First-principles data

clean Ru(0001), reaction HfCp(NMe2)3 → C11H22HfN3* + H* (by C-H scission; HfCp(NMe2)3 = (cyclopentadienyl)tris(dimethylamido)hafnium), 1.01 nm² cell, gas at 10 Pa
functional: transition-state theory on optB88-vdW//r2SCAN+rVV10
remark: r2SCAN+rVV10 missed its lab check on sticking probabilities; crowded by its periodic images
lg(r_net / s⁻¹) per site, competing pathways excluded, T = 150 °C: 4.1
lg(r_net / s⁻¹) per site, competing pathways excluded, T = 250 °C: 4.1
lg(r_net / s⁻¹) per site, competing pathways excluded, T = 350 °C: 4.0
lg(r_net / s⁻¹) per site, competing pathways excluded, T = 450 °C: 4.0

the gas-phase reaction ZnMeF → ZnF + Me
functional: a collision-limit estimate on PBE0-D3(BJ)
remark: not checked against measurements
log10 of the upper limit to the high-pressure-limit rate constant (s⁻¹) at 200 °C: -16.3
log10 of the upper limit to the high-pressure-limit rate constant (s⁻¹) at 300 °C: -10.4
log10 of the upper limit to the high-pressure-limit rate constant (s⁻¹) at 400 °C: -6.2

non-crystalline In–Ga–Zn oxide with [In]:[Ga]:[Zn] = 1:1:4, Zn atom (with a share of the trapped electrons; neighbours O at 1.96, 1.99 and 2.04 Å; nearest metal Zn at 2.48 Å; 2.11 Å from the defect) at an O vacancy holding one H (charge -1; as H on metal; the missing O was bonded to 1 In, 1 Ga and 2 Zn; nearest metals Zn at 1.6 Å, In at 1.6 Å, Zn at 2.1 Å, Zn at 2.4 Å and Ga at 2.9 Å)
functional: r2SCAN ΔSCF
remark: not checked against measurements; a learned potential made the glass; it may ionize in a larger cell; metals trap two of the electrons, and in HSE06 such forms are almost never as stable as charge +1; without the cell's charged background, about 0.2 eV higher per unit of positive charge
E_B(Zn 2p) − ⟨E_B(Zn 2p, defect-free film)⟩: 0.00 eV

amorphous Ga-Zn-O with Ga:Zn = 1:5, O atom (bonded to 4 Zn; 2.83 Å from the defect) at an O vacancy holding one H (charge -1; as H on metal; the missing O was bonded to 4 Zn; nearest metals Zn at 1.8 Å, Zn at 1.8 Å, Zn at 2.2 Å, Zn at 2.7 Å and Zn at 3.3 Å)
functional: r²SCAN
remark: such values missed their lab check; a learned potential made the glass; metals trap two of the electrons, and in HSE06 such forms are almost never as stable as charge +1; the sign means little, as η is near 1
oxygen-17 quadrupolar coupling C_Q: -2.19 MHz
quadrupolar asymmetry parameter η_Q: 0.91

junction of amorphous HfO2 and amorphous SiO2 between TiN(001) slabs with its oxygen content raised by 1.7 atoms per square nanometer, N atom (bonded to 5 Ti at 2.03 to 2.13 Å; 3.5 Å from the defect's centre; in the electrode's outer plane against the amorphous HfO2) at Si on Hf's site (3.4 Å into the amorphous HfO2 from the electrode's outer plane) in a stack
functional: LAK ΔSCF on r2SCAN geometries
remark: atoms' shifts narrowly missed their lab check; one small model of the interface; includes a wider rearrangement of the stack
E_B(N 1s) relative to E_F, calibrated to one measured peak: 396.52 eV
N 1s core-electron binding energy (CEBE) minus its mean inside the electrode without the defect: -0.59 eV

InGaZnO4 quenched into the amorphous state at 3 K ps⁻¹, O atom (bonded to 2 In and 1 Ga; 2.57 Å from the defect) at interstitial H (charge +1; as a hydroxyl; nearest metals Zn at 2.4 Å, In at 2.6 Å, In at 2.7 Å, Zn at 2.9 Å and Zn at 3.0 Å)
functional: r²SCAN
remark: not checked against measurements; a learned potential made the glass; without the cell's charged background, about 0.2 eV higher per unit of positive charge; with the core hole its sign may differ
initial-state O 1s core-level binding energy shift relative to the O average in the defect-free film: -0.05 eV
initial-state O 1s core-level binding energy shift relative to the same atom in the defect-free structure: 0.11 eV

ferroelectric orthorhombic hafnia, Lu on the Hf site, net spin 2 μB at charge +1 and 1 μB at charge 0
functional: r²SCAN
remark: the same atoms are lower as another defect; one charge would lose its carrier to a band; from an extrapolated curve; such barriers missed their lab check, and real ones can be far lower
hole capture barrier E_b (classical, CCD, initial charge state q = 0): 0.19 eV
non-radiative hole-capture barrier by Marcus theory, starting from charge state 0: 0.19 eV

silicon, Pt–C defect pair (Pt_Si–C_Si), charge -1, Cs but nearly C3v symmetry
functional: PBEsol at r2SCAN's lattice
C–Si separation averaged over 3 neighbours of the defect's carbon atom (64-site supercell, single-k-point sampling): 1.936 Å

Ti-doped antipolar orthorhombic Pbca HfO2 with 6.25% of the cation sites occupied by Ti, clamped to the polar phase's (111) plane at +2% biaxial strain, in its own lowest orientation, one quasi-random Hf30Ti2O64 cell
functional: HSE06 on r2SCAN+rVV10 geometries
remark: not checked against measurements
HOMO energy relative to the polar Pca2_1 film, anion-aligned: -0.04 eV
ΔE_CBM vs polar Pca21 film (anion alignment): -0.17 eV

the reaction Al(C2H5)3* → Al(C2H5)2* + C2H5* on Al-terminated θ-CuAl2(001) precovered with 15.7 Al per nm², 1.46 nm² cell
functional: harmonic transition-state theory on RPBE//rev-vdW-DF2
remark: the surface itself rearranges; no saddle, as the path falls straight to the products; may be too fast, as any rise to the separated fragments isn't counted
base-10 logarithm of the forward reaction rate constant in s⁻¹ at 200 °C: 13.0
base-10 logarithm of the forward reaction rate constant in s⁻¹ at 300 °C: 13.1
base-10 logarithm of the forward reaction rate constant in s⁻¹ at 400 °C: 13.1
log10 of the reactive sticking coefficient at 300 °C: -6.3

unsupported (100) thin film of I41/amd anatase TiO2 with a thickness of 8 metal-atom layers, at -2% biaxial strain, bare
functional: r2SCAN+rVV10
remark: not checked against measurements
average surface M–O_2c bond length: 1.82 Å
average Bader charge of 2-fold coordinated surface O: -1.02 e
average surface M–O_3c bond length: 1.98 Å
average Bader charge of 3-fold coordinated surface O: -1.24 e

amorphous SiO2 on amorphous InGaZnO4, model's 5 O atoms bonded to two Ga and one Zn in the amorphous InGaZnO4 in a stack
functional: PBEsol on HSE06 geometries
remark: atoms' shifts narrowly missed their lab check; one small model of the interface
mean O 1s chemical shift (initial state) from the average binding energy in the bulk-like region of the amorphous InGaZnO4: 0.28 eV
initial-state O 1s XPS shift (minimum, referenced to the average peak position inside the amorphous InGaZnO4 film): -0.06 eV
max. initial-state O 1s BE shift (vs. mean BE inside the a-InGaZnO4): 0.84 eV